{"formula": "C-type Y2O3", "case": "O vacancy, N↑ − N↓ equivalent to 0 μB at q = +2 and 1 μB at q = +1", "xc": "HSE", "total mass-weighted distortion ΔQ (+2/+1) [amu^½ Å]": 2.56, "maximum atomic displacement between charge states +2 and +1 [Å]": 0.14}
{"formula": "gaseous Ir(MeCp)(CO)⁺", "case": "doublet, cation of: carbonyl(methylcyclopentadienyl)iridium", "xc": "ωB97X-D3(BJ)", "zero-point energy [eV]": 3.299}
{"formula": "non-crystalline SiO2 with 4.1 surface OH groups per square nanometer", "case": "tricarbonyl(trimethylenemethane)ruthenium adsorbed on a full inhibitor layer of tris(dimethylamino)(methyl)silane (bound by SiMe(NMe2)3 + H* → SiC5H15N2* + C2H7N; 1.4 per nm²), A = 1.45 nm² per cell", "xc": "transition-state theory on rev-vdW-DF2//r2SCAN+rVV10", "remark": "not checked against measurements; one patch of a glass that a learned potential made; the slab has a lower form; with estimated vibrations", "molecular desorption activation energy from the local Arrhenius slope at 250 °C [eV]": 0.48, "lg(k_des/s⁻¹), molecular desorption, T = 150 °C": 11.8, "lg(k_des/s⁻¹), molecular desorption, T = 250 °C": 12.9}
{"formula": "Mo(110) bearing 8.0 terrace O per nm²", "case": "etch step *MoO + *O → MoO2(g) (the Mo is an adatom, and takes O from the terrace), surface area of 1.12 nm² per cell", "xc": "r2SCAN+rVV10", "remark": "not checked against measurements; the initial surface has a lower form; the open-shell product is less sure", "reaction energy including product desorption [eV]": 4.97}
{"formula": "α-GeTe", "sg": "R3m", "case": "Ti on Ge's site", "xc": "HSE", "remark": "this method missed its lab check on levels", "FWHM at 300 K of the luminescence from electron capture by a centre of charge +1 [eV]": 0.21}
{"formula": "TaBr3 on the Al-terminated (110) surface of Al3Ta", "xc": "detailed balance with unit sticking on optB88-vdW//rev-vdW-DF2", "remark": "the same calculation in rev-vdW-DF2 missed its lab check on binding energies", "log10 k_des (s⁻¹) at 200 °C": -25.0, "log10 k_des (s⁻¹) at 300 °C": -17.5, "log10 k_des (s⁻¹) at 400 °C": -12.2}
{"formula": "clean (001) face of TiSi2 in the C54 structure", "case": "O atom (bonded to 2 H, and to Ti of the surface) of intact adsorbed H2O, surface coverage 0.64 nm⁻²", "xc": "r2SCAN ΔSCF on r2SCAN+rVV10 geometries", "remark": "its lab check passed, but had no case like this; the thin slab distorts; the surface is metastable, as it has a lower form", "O 1s binding energy (referenced to the Fermi level, calibrated to one measured line) [eV]": 534.35}
{"formula": "CH3CH2CH2(ads) on HfN(100) with Hf/N termination", "xc": "rev-vdW-DF2", "remark": "this method missed its lab check; the program warned about an electronic state", "formation energy with CH4(g) and H2(g) as reference states [eV]": 1.19}
{"formula": "CH3CH on the Si-terminated (110) surface of Mo3Si", "xc": "rev-vdW-DF2", "remark": "this method missed its lab check", "formation energy with CH4(g) and H2(g) as reference states [eV]": 1.47}
{"formula": "Ba5Ga5Pb", "sg": "P-6m2", "case": "structure optimized with r2SCAN", "xc": "LAK", "a-axis ρ₀λ figure of merit in the constant-mean-free-path approximation [×10⁻¹⁶ Ω m²]": 34.8, "c-axis ρ₀λ figure of merit in the constant-mean-free-path approximation [×10⁻¹⁶ Ω m²]": 43.4, "resistivity × mean free path (constant MFP, based on direction-averaged conductivity) [×10⁻¹⁶ Ω m²]": 37.2}
{"formula": "gaseous ZnMe(SiCl3)", "case": "name: methyl(trichlorosilyl)zinc", "xc": "binary-encounter-Bethe (BEB) theory on Hartree-Fock orbitals with an ωB97M-V threshold", "remark": "not checked against measurements", "total ionization cross section at an incident electron energy of 70 eV [Å²]": 17.4, "total ionization cross section at an incident electron energy of 100 eV [Å²]": 16.8, "total ionization cross section at an incident electron energy of 200 eV [Å²]": 13.3, "total ionization cross section at an incident electron energy of 500 eV [Å²]": 7.94, "total ionization cross section at an incident electron energy of 1000 eV [Å²]": 4.89}
{"formula": "HCl adsorbed on the clean W(110) surface", "case": "0.88 intact molecules per nm²", "xc": "r2SCAN+rVV10", "remark": "at best metastable, as a reacted form is lower in r2SCAN+rVV10", "adsorbate net charge from Bader analysis [e]": 0.00, "adsorbate-induced work-function shift, Δφ [eV]": -0.49}
{"formula": "antipolar orthorhombic (Pbca) ZrO2 doped with 6.25 cat.% Ba, charge-compensated by oxygen vacancies on 3.12% of the O sites", "case": "fully relaxed, single Zr30Ba2O62 SQS", "xc": "GGA-PBEsol", "remark": "not checked against measurements", "energy relative to the polar orthorhombic Pca2_1 phase [meV per formula unit]": -18.7}
{"formula": "aqueous half-reaction [FeF3(H2O)3] + e⁻ ⇌ [FeF3(H2O)2]⁻ + H2O", "xc": "LC-ωPBE-D3(BJ)/SMD//B3LYP-D4 with no outer waters and a literature proton hydration energy", "remark": "the same calculation in ωB97M-V/SMD missed its lab check; the method's mean absolute error on like measurements is 0.44 V", "standard reduction potential vs. SHE [V]": 0.21}
{"formula": "(30-31)[1-210] symmetric tilt GB in hcp Re", "xc": "r2SCAN + Landauer transport", "remark": "this method missed its lab check; may depend on the cell's size; may not be converged", "area-specific resistance [fΩ m²]": 1.09, "mean probability of electron backscattering at the interface [%]": 55.2, "Landauer conductance per unit area [×10¹⁵ S/m²]": 0.5045}
{"formula": "amorphous TiO2 with 4.1 OH per nm²", "case": "reaction O-H* + HfI4 → O-HfI3* + HI, 1.46 nm² cell, gas at 10 Pa", "xc": "transition-state theory on ωB97M-V//r2SCAN+rVV10", "remark": "r2SCAN+rVV10 missed its lab check on sticking probabilities; one patch of a glass that a learned potential made", "log10 of the net turnover frequency in s⁻¹ at 150 °C, neglecting competing reactions": 4.0, "log10 of the net turnover frequency in s⁻¹ at 250 °C, neglecting competing reactions": 3.9, "log10 of the net turnover frequency in s⁻¹ at 350 °C, neglecting competing reactions": 3.9, "log10 of the net turnover frequency in s⁻¹ at 450 °C, neglecting competing reactions": 3.9}